Simulation summary

PbNbP2O8 (No. 12), fixed BaNbP2O8 cell | WC (remark: doubtful: a missing or small moment may come from starting with too little spin, or none) | calculated band gap: 0.00 eV
Na2LiGaI4 (I4/mmm) | HLE16 | hole mass (harmonic mean over directions): 0.430 m_e
CsYSe2 (No. 164) | M06 | calculated smallest direct gap: 3.465 eV
2H-YCuO2 (P63/mmc), +1.6% uniaxial strain along [0001], other dimensions held | PBEsol | static permittivity: 11.4
La6BiAsO12 (No. 148) | PBEsol | mean electronic relative permittivity: 5.036 | long-wavelength refractive index (mean over directions): 2.244 | birefringence (extraordinary less ordinary index): -0.087
SrMgScPt2 (No. 119), fixed SrMgTiPt2 cell | PBEsol | lowest optical phonon at the zone centre (negative if imaginary): 91.82 cm⁻¹
MgAg2SiSe4 (Pmn21) | PET-MAD-S 1.6 (machine-learned potential) | volume: 25.0 Å³ per atom
ScAlN2 (R3m), at 4 GPa | r2SCAN | change in volume: -2.232 %
BaMnGe (P4/nmm), at 1 GPa | r2SCAN (remark: doubtful: it relaxed to a cell whose proportions differ from the given one's by over 8%) | net moment: 1.34 μB per atom
Ag2Cu3Ge (No. 166) | PET-OMat-S (machine-learned potential) | volume: 14.6 Å³ per atom
ordered Ge0.1Sn0.9 (No. 160) | r2SCAN | lowest optical phonon at the zone centre (negative if imaginary): 27.81 cm⁻¹
Ca2AuNi2 (Immm) | r2SCAN | density of states within about 0.2 eV of the Fermi level: 0.473 states/eV per atom | Drude plasma energy (mean over directions): 3.854 eV | resistivity times mean free path, ρλ (mean over directions): 17.39 10⁻¹⁶ Ω m²
AuOCl (No. 2) | HSE06+D3(BJ) | calculated band gap: 1.46 eV
rock-salt ZrN (Fm-3m), +3% biaxial strain in the (111) plane | r2SCAN | resistivity at 300 K: 17.2 μΩ cm [measured: unstrained ZrN (NaCl type, Fm-3m): resistivity = 13.6 μΩ cm (298 K)]
BaCa2O3 (No. 71) | AM05 (remark: without LO-TO splitting) | top optical phonon: 391 cm⁻¹
RbInF2Cl2 (No. 123) | r2SCAN | mean electron mass: 0.41 electron masses